First-principles data

[B3LYP-D4/C-PCM] intermediate in the aqueous cleavage of the Al-O bond of Al(OH)2(H2O)-OSi(OH)3 (a cluster model of a silicate of Al) by Cl⁻, 3 further explicit waters, etchant at 1 mol/L, a path on which the metal first binds the new group; at this point: with the bond whole and a new group other than water on the metal: Al–O distance to the leaving group = 2.018 angstrom, length of the new Al-Cl bond = 2.427 angstrom, angle between the newly formed bond and the leaving-group bond = 179 degrees
[ωB97X-D3(BJ)] the product complex of the gas-phase ligand exchange Al(CH3CH(CH3)O)(CH3)2 + SiH2Cl2 → Al(CH3)2Cl + SiH2ClOCH(CH3)2, singlet: Al–O separation for the bond that undergoes scission in the reaction = 1.97 angstrom, MBO(Al–O) for the bond broken during the reaction = 0.44, Si–Cl separation for the bond that undergoes scission in the reaction = 2.88 angstrom, MBO(Si–Cl) for the bond broken during the reaction = 0.20, Al–Cl distance (bond formed in the reaction) = 2.18 angstrom, Al-Cl Mayer bond order (bond formed by the reaction) = 0.90
[ωB97X-D3(BJ)] reactant complex of the gas-phase ligand exchange Pt(acac)2 + AlH3 → PtH(acac) + AlH2(acac), singlet; acac: acetylacetonate: Al–O distance (bond formed in the reaction) = 2.00 angstrom, Al-O Mayer bond order (bond formed by the reaction) = 0.40
[B3LYP-D4/C-PCM] second transition state in the aqueous cleavage of the Al-O bond of [Al(OH)3-OSi(OH)3]⁻ (a cluster model of a silicate of Al) by H2O2 (keeping its O-O bond), 3 further explicit waters, etchant at 1 mol/L, a path on which the metal first binds the new group; at this point: 2 H transfers: Al–O distance to the leaving group = 1.950 angstrom, imaginary frequency (absolute value) = 332 cm⁻¹
[PBE0-D3(BJ)] gaseous Al(N(CH3)2)2(acac), acac: acetylacetonate: Al-O coordination bond length, from central Al to ligand O = 1.833 angstrom, Al-N coordination bond length, from central Al to ligand N = 1.787 angstrom, q(Al) from IAO population analysis, central atom = 1.28 e, Bader charge on the central Al = 2.51 e
[B3LYP-D4/C-PCM] third transition state in the aqueous cleavage of the Al-O bond of Al(OH)2(H2O)-OSi(OH)3 (a cluster model of a silicate of Al) by acetic acid, 3 further explicit waters, etchant at 1 mol/L, a path on which the metal first binds the new group; at this point: Al-O breaks: Al–O distance to the leaving group = 2.935 angstrom, imaginary frequency (absolute value) = 62 cm⁻¹
[ωB97X-D3(BJ)] reactant complex of the gas-phase reaction Al(CH3CH(CH3)O)(CH3)2 + Si(OH)(OSiH3)3 → Al(CH3)2(OH) + Si(OSiH3)3(OCH(CH3)2), singlet; second reactant: a molecular model of a lone silanol; surface modeled: silica: Al–O separation for the bond that undergoes scission in the reaction = 1.76 angstrom, MBO(Al–O) for the bond broken during the reaction = 0.84, Si–O separation for the bond that undergoes scission in the reaction = 1.69 angstrom, MBO(Si–O) for the bond broken during the reaction = 1.01, Al–O distance (bond formed in the reaction) = 1.96 angstrom, Al-O Mayer bond order (bond formed by the reaction) = 0.48
[ωB97X-D3(BJ)] gaseous AlOCl⁺, doublet, cation of: chlorooxoaluminium: distance between Al and O = 1.704 angstrom, distance between Al and Cl = 1.990 angstrom, Cl-Al-O bond angle = 180 degrees
[B3LYP-D4/C-PCM] first transition state (TS1) in the aqueous reaction of F⁻ with AlF2(H2O)-OAl(OH)2(H2O) (Al2O3 model cluster, Al-O scission), 3 further explicit waters, etchant at 1 mol/L, a path on which the metal first binds the new group; at this point: Al-F forms and H transfer: Al–O distance to the leaving group = 1.814 angstrom, imaginary frequency (absolute value) = 144 cm⁻¹, incipient Al–F bond length = 2.378 angstrom, angle θ between the incipient bond and the bond to the leaving group (LG) = 81 degrees
[B3LYP-D4/C-PCM] third transition state of the Al-O bond rupture mechanism in the wet etching of Al2O3 by aqueous HF2⁻ (cluster model Al(OH)F(H2O)-OAl(OH)2(H2O)), 3 further explicit waters, etchant at 1 mol/L, a path on which the metal first binds the new group; at this point: Al-O breaks: Al–O distance to the leaving group = 2.878 angstrom, imaginary frequency (absolute value) = 86 cm⁻¹
[B3LYP-D4/C-PCM] first transition state (TS1) for aqueous Al-O scission in the Al2O3 model cluster Al(OH)F(H2O)-OAl(OH)2(H2O) by HF in the presence of H3O⁺, 3 further explicit waters, etchant at 1 mol/L, its parts already together, a path on which the metal first binds the new group; at this point: Al-F forms and H transfer: Al–O distance to the leaving group = 1.847 angstrom, imaginary frequency (absolute value) = 68 cm⁻¹, incipient Al–F bond length = 2.964 angstrom, angle θ between the incipient bond and the bond to the leaving group (LG) = 63 degrees
[B3LYP-D4/C-PCM] first intermediate in the aqueous cleavage of the Al-O bond of Al(OH)2(H2O)-OSi(OH)3 (a cluster model of a silicate of Al) by HF2⁻, 3 further explicit waters, etchant at 1 mol/L, a path on which the metal first binds the new group; at this point: with the bond whole and a new group other than water on the metal: Al–O distance to the leaving group = 1.720 angstrom, length of the new Al-F bond = 1.705 angstrom, angle between the newly formed bond and the leaving-group bond = 110 degrees
[B3LYP-D4/C-PCM] the intermediate in the aqueous cleavage of the Al-O bond of Al(OH)2(H2O)-OAl(OH)2(H2O) (a cluster model of Al2O3) by NH3, 3 further explicit waters, etchant at 1 mol/L, a path on which the metal first binds the new group; at this point: with the bond whole and a new group other than water on the metal: Al–O distance to the leaving group = 1.943 angstrom, length of the new Al-N bond = 2.041 angstrom, angle between the newly formed bond and the leaving-group bond = 175 degrees
[ωB97X-D3(BJ)] gaseous Al(OEt)3, name: triethoxoaluminium: centre-to-ligand Al–O distance = 1.687 angstrom, ∠O–Al–O = 120 degrees
[B3LYP-D4/C-PCM] the second intermediate in the aqueous cleavage of the Al-O bond of Al(OH)2(H2O)-OSi(OH)3 (a cluster model of a silicate of Al) by H3PO4, 3 further explicit waters, etchant at 1 mol/L, a path on which the metal first binds the new group; at this point: with the bond whole and a new group other than water on the metal: Al–O distance to the leaving group = 1.747 angstrom
[ωB97X-D3(BJ)] protolytic elimination of HCl from Al(CH3)2Cl + H2O2 to form Al(CH3)2(OOH) in the gas phase: distance between the newly bonded Al and O atoms in the first product = 1.80 angstrom, MBO(Al–O) for the new bond in the first product = 1.28, Hirshfeld charge of Al in the first product = 0.55 e, length of the new hydrogen–chlorine bond in the second reaction product = 1.28 angstrom, H-Cl Mayer BO (bond formed, product 2) = 0.99
[ωB97X-D3(BJ)] gaseous AlOCl⁻, doublet, anion of: chlorooxoaluminium: distance between Al and O = 1.634 angstrom, distance between Al and Cl = 2.225 angstrom, Cl-Al-O bond angle = 127 degrees
[ωB97X-D3(BJ)] reactant complex of the gas-phase reaction Al(CH3CH(CH3)O)(CH3)2 + Si(OCH3)(OSiH3)3 → Al(CH3O)(CH3)2 + Si(OSiH3)3(OCH(CH3)2), singlet; second reactant: a molecular model of a methoxy group; surface modeled: silica: Al–O separation for the bond that undergoes scission in the reaction = 1.76 angstrom, MBO(Al–O) for the bond broken during the reaction = 0.84, Si–O separation for the bond that undergoes scission in the reaction = 1.68 angstrom, MBO(Si–O) for the bond broken during the reaction = 0.95, Al–O distance (bond formed in the reaction) = 1.95 angstrom, Al-O Mayer bond order (bond formed by the reaction) = 0.45
[B3LYP-D4/C-PCM] first transition state for Al–O bond cleavage in Al(OH)2(H2O)-OAl(OH)2(H2O) (Al2O3 cluster model) by H2SO4 in water, 3 further explicit waters, etchant at 1 mol/L, its parts already together, a path on which the metal first binds the new group; at this point: Al-O forms: Al–O distance to the leaving group = 1.843 angstrom, imaginary frequency (absolute value) = 76 cm⁻¹, incipient Al–O bond length = 3.024 angstrom, angle θ between the incipient bond and the bond to the leaving group (LG) = 84 degrees
[B3LYP-D4/C-PCM] the first intermediate in the aqueous cleavage of the Al-O bond of Al(OH)2(H2O)-OSi(OH)3 (a cluster model of a silicate of Al) by H2PO4⁻, 3 further explicit waters, etchant at 1 mol/L, a path on which the metal first binds the new group; at this point: with the bond whole and a new group other than water on the metal: Al–O distance to the leaving group = 1.744 angstrom
[ωB97X-D3(BJ)] intermediate of the gas-phase ligand exchange Ni(acac)2 + AlH3 → NiH(acac) + AlH2(acac), triplet, with both the old and the new bonds; acac: acetylacetonate: Al–O distance (bond formed in the reaction) = 1.85 angstrom, Al-O Mayer bond order (bond formed by the reaction) = 0.59
[B3LYP-D4/C-PCM] first-formed intermediate in the aqueous reaction of HF2⁻ with the Al2O3 model cluster Al(OH)F(H2O)-OAl(OH)2(H2O) that breaks the aluminum–oxygen bond, 3 further explicit waters, etchant at 1 mol/L, a path on which the metal first binds the new group; at this point: with the bond whole and a new group other than water on the metal: Al–O distance to the leaving group = 1.918 angstrom
[B3LYP-D4/C-PCM] first intermediate in the aqueous cleavage of the Al-O bond of Al(OH)2(H2O)-OSi(OH)3 (a cluster model of a silicate of Al) by HO2⁻ (keeping its O-O bond), 3 further explicit waters, etchant at 1 mol/L, a path on which the metal first binds the new group; at this point: with the bond whole and a new group other than water on the metal: Al–O distance to the leaving group = 1.748 angstrom
[ωB97X-D3(BJ)] product complex of the gas-phase ligand exchange Rh(acac)(cod) + Al(CH3)3 → Rh(CH3)(cod) + Al(acac)(CH3)2, singlet; acac: acetylacetonate, cod: 1,5-cyclooctadiene: Al–O distance (bond formed in the reaction) = 1.85 angstrom, Al-O Mayer bond order (bond formed by the reaction) = 1.35
[ωB97X-D3(BJ)] gaseous Al(OH), name: hydroxoaluminium: distance between Al and O = 1.678 angstrom
[B3LYP-D4/C-PCM] second transition state in the aqueous cleavage of the Al-O bond of Al(OH)2(H2O)-OSi(OH)3 (a cluster model of a silicate of Al) by Cl⁻, 3 further explicit waters, etchant at 1 mol/L, a path on which the metal first binds the new group; at this point: Al-O breaks: Al–O distance to the leaving group = 2.355 angstrom, imaginary frequency (absolute value) = 77 cm⁻¹
[PBE0-D3(BJ)] gaseous Al(CH3CH(CH3)O)Cl2: Al-O coordination bond length, from central Al to ligand O = 1.663 angstrom, Al-Cl coordination bond length, from central Al to ligand Cl = 2.083 angstrom, q(Al) from IAO population analysis, central atom = 1.18 e, Bader charge on the central Al = 2.45 e
[PBE0-D3(BJ)] gaseous AlH2(CH3O): Al-O coordination bond length, from central Al to ligand O = 1.687 angstrom, Al-H coordination bond length, from central Al to ligand H = 1.575 angstrom, q(Al) from IAO population analysis, central atom = 0.98 e, Bader charge on the central Al = 2.31 e
[ωB97X-D3(BJ)] gaseous Al(OH)2⁺, singlet, cation of: dihydroxoaluminium (remark: a structure keeps a stray imaginary mode): centre-to-ligand Al–O distance = 1.590 angstrom, ∠O–Al–O = 180 degrees
[ωB97X-D3(BJ)] an intermediate of the gas-phase ligand exchange Hf(CH3O)4 + Al(CH3)3 → Hf(CH3O)3(CH3) + Al(CH3O)(CH3)2, singlet, with both the old and the new bonds: Al–O distance (bond formed in the reaction) = 1.86 angstrom, Al-O Mayer bond order (bond formed by the reaction) = 0.53
[B3LYP-D4/C-PCM] first intermediate in the aqueous cleavage of the Al-O bond of [Al(OH)3-OSi(OH)3]⁻ (a cluster model of a silicate of Al) by HF, 3 further explicit waters, etchant at 1 mol/L, a path on which the metal first binds the new group; at this point: with the bond whole and a new group other than water on the metal: Al–O distance to the leaving group = 1.740 angstrom, length of the new Al-F bond = 1.714 angstrom, angle between the newly formed bond and the leaving-group bond = 110 degrees
[ωB97X-D3(BJ)] transition state of the gas-phase ligand exchange Pt(acac)2 + Al(CH3)3 → Pt(acac)(CH3) + Al(acac)(CH3)2, singlet path; acac: acetylacetonate: d(Al–O) of the forming bond = 2.38 angstrom, BO_Mayer(Al–O) of the forming bond = 0.32